First-principles data

| Crystal | Space group | Case | Theory | Remark | Result |
|---|---|---|---|---|---|
| the reactant complex of the gas-phase ligand exchange HfH3F + AlH3 → HfH4 + AlH2F | - | singlet | r²SCAN-D4//ωB97X-D3(BJ) | not checked against measurements | enthalpy minus the summed enthalpies of the isolated reactants, all at 298 K -182.3 kJ/mol |
| ScF3(100) surface at a six-coordinate site | - | reaction Sc(HCOO)2* + F* + HCOOH(g) → Sc(HCOO)3* + HF(g) at a top Sc atom (originally bonded to 6 F), cell area 1.62 nm² | HSE06-D3(BJ)//r²SCAN+rVV10 | not checked against measurements; a state may be metastable | energy change on ligand uptake 0.12 eV |
| trigonal Te | #152 | Bi_Te | HSE06 | - | distance between Bi and its nearest neighbor Te in the -1 charge state 2.94 Å; distance of the Bi atom from the lattice site, charge -1 0.20 Å |
| elementary step SiHCl3* → SiHCl2* + Cl* on the Co/Si-terminated CoSi(100) surface precovered by 2.6 acac nm⁻² | - | 1.56 nm² cell, acac: acetylacetonate | rev-vdW-DF2 | this method missed its lab check on clean surfaces' barriers; a lower path may have been missed; DFT didn't follow the whole path | energy barrier for the surface reaction from the adsorbed initial state 1.12 eV; reverse barrier referenced to the products adsorbed separately 1.82 eV; E_TS relative to the gas-phase reactant 0.59 eV |
| Cu-doped ZnSe (F-43m, 6.25% of Zn sites substituted, 1.4×10²¹ cm⁻³) | - | neutral dopants in a periodic supercell, undoped r2SCAN lattice parameters, without SOC | r²SCAN | the same calculation in HSE06 missed its lab check | BM shift (undoped host, RBA, same hole density p) 0.428 eV; m_opt (pristine host, rigid-band model, equal hole density) 0.717 m₀; unscreened plasma energy E_p for an equal density of holes in the frozen band structure of the undoped crystal 1.63 eV |
| B-Nb2O5 | - | Ir_Nb, under the most favourable growth conditions for the dopant, Δμ_Ir = -0.66 eV and Δμ_Nb = -7.36 eV relative to the elemental phases | r²SCAN with HSE06 band edges | not checked against measurements | charge-state +4 formation energy (E_F at the VB maximum) -3.36 eV; charge-state +3 formation energy (E_F at the VB maximum) -2.64 eV; charge-state +2 formation energy (E_F at the VB maximum) -1.63 eV; charge-state +1 formation energy (E_F at the VB maximum) -0.45 eV; charge-state 0 formation energy (E_F at the VB maximum) 1.48 eV; charge-state -1 formation energy (E_F at the VB maximum) 3.84 eV |
| fluorinated m-HfO2(-111) at a coverage of 18.3 F atoms nm⁻² | - | N atom (bonded to 2 C and Hf; one of 3 alike) of intact adsorbed Hf(NEtMe)4, θ = 0.76 nm⁻² | r²SCAN on r²SCAN+rVV10 geometries | the surface is metastable, as it has a lower form; a bond of the surface opens | Bader effective charge of nitrogen in the ground state -1.28 e; net Bader charge of the core-ionized nitrogen atom, core-hole charge included -1.19 e; adsorbate's uptake of Bader electrons in response to core ionisation (overstates the charge transfer) 0.08; difference between the highest and lowest initial-state N 1s shifts of like atoms 0.26 eV |
| Si(111), with one OH on each top Si atom | - | ordered monolayer of the silanetriol C12H28O3Si (O-H* + R-Si(OH)3 → O-Si(OH)2R* + H2O, R = dodecyl), 2-molecule cell, 3.91 molecules/nm² | rev-vdW-DF2 | this kind of calculation missed its lab check; the silanes aren't cross-linked | monolayer height, measured from the uncoated surface's highest atom to the molecules' highest atom with H omitted 12.3 Å |
| first intermediate in the aqueous cleavage of the Sc-O bond of Sc(OH)2(H2O)-OSi(OH)3 (a cluster model of a silicate of Sc) by H2O2 (keeping its O-O bond) | - | 3 further explicit waters, etchant at 1 mol/L, a path on which the metal first binds the new group; at this point: with the bond whole and a new group other than water on the metal | ωB97M-V/SMD//B3LYP-D4 | - | Sc(central)–O(leaving) Wiberg index 0.57; net atomic charge of the scandium centre from intrinsic atomic orbitals 1.35 e; leaving-oxygen IAO charge -1.00 e |
| non-crystalline In–Ga–Zn oxide with [In]:[Ga]:[Zn] = 2:3:1 | - | O atom (neighbours Ga at 1.89 Å (which has 4 O), Ga at 2.03 Å (5 O), Zn at 2.10 Å (4 O), In at 2.41 Å (4 O); 2.1 Å from the defect) at an O vacancy (charge +1; the missing O was bonded to 1 In and 2 Ga; nearest metals In at 1.4 Å, Ga at 2.0 Å, Ga at 2.4 Å, In at 3.3 Å and Zn at 3.5 Å) | LAK on r²SCAN geometries | not checked against measurements; a learned potential made the glass; this form is never the stable one in HSE06 | ¹⁷O a_iso -58.6 MHz; smallest-magnitude ¹⁷O A-tensor principal component -42.0 MHz; principal ¹⁷O HFCC (middle in magnitude) -42.8 MHz; ¹⁷O hyperfine principal value (largest in magnitude) -91.0 MHz |
| amorphous In-Ga oxide (In:Ga = 1:2) | - | O atom (bonded to 3 Ga; 3.38 Å from the defect) at an O vacancy (charge +2; the missing O was bonded to 1 In and 2 Ga; nearest metals Ga at 2.0 Å, Ga at 2.3 Å, In at 2.5 Å, Ga at 2.9 Å and Ga at 3.1 Å) | r²SCAN | not checked against measurements; a learned potential made the glass; without the cell's charged background, about 0.2 eV higher per unit of positive charge; with the core hole its sign may differ | O 1s XPS binding energy shift (initial-state approximation) referenced to the mean of all O sites in the defect-free film 0.56 eV; initial-state ΔBE(O 1s) vs. the same atom without the defect 0.15 eV |
| all-amorphous HfO2-on-Al2O3 stack | - | O atom (bonded to 2 Al at 1.74 to 1.76 Å with an angle of 112°; 3.4 Å from the defect's centre; 4.8 Å into the amorphous Al2O3 from the other interface) at an O vacancy (charge 0; 5.1 Å into the amorphous Al2O3 from the interface) in a stack | HSE06 | one small model of the interface | oxygen partial atomic charge (IAO scheme, ground state) -0.90 e |
| amorphous In-Ga-Zn oxide (In:Ga:Zn = 1:1:2) | - | Zn atom (bonded to 4 O and 1 H; to 3 O without the defect; 1.78 Å from the defect) at an O vacancy with one H 2.1 Å away (charge -1; as H on metal; the missing O was bonded to 2 Ga and 1 Zn; the metals nearest to the vacant site are Ga at 1.4 Å, Ga at 1.4 Å, Zn at 2.1 Å, In at 3.1 Å and Zn at 3.1 Å) | HSE06 on r²SCAN geometries | such values missed their lab check; a learned potential made the glass; metals trap two of the electrons, and in HSE06 such forms are almost never as stable as charge +1; the sign means little, as η is near 1 | C_Q(⁶⁷Zn) -23.8 MHz |
| β-Si3N4(0001) with 6.0 NH2 and 6.0 NH per nm² | - | surface N atom (bonded to H and Si, and to Si of the adsorbate; donating an H bond to N; level with the adsorbate-free surface's top heavy atom) beside the adsorbed product of the step N-H* + SiI4 → N-SiI3* + HI, coverage 0.67 per nm² | HSE06 ΔSCF on r²SCAN+rVV10 geometries | its lab check passed, but had no case like this; the product may have lower forms | N 1s core-level binding energy (CLBE, from the surface's pre-adsorption vacuum level, aligned to one measured peak) 401.66 eV; nitrogen 1s core-electron binding energy shift (ΔCEBE) from the same level in the substrate 1.22 eV |
| bulk GaP (F-43m) in which 3.12% of the gallium sites are occupied by magnesium (impurity density 7.7×10²⁰ cm⁻³) | - | neutral dopants in a periodic supercell, undoped r2SCAN lattice parameters, without SOC | r²SCAN | not checked against measurements | penetration of the Fermi level into the valence band 0.200 eV; CBM position above E_F 2.039 eV |
| rutile GeO2 | #136 | Li_Ge | HSE06 | - | 300 K emission peak width (FWHM) for capture of a CBM electron by the -2 charge state 0.77 eV |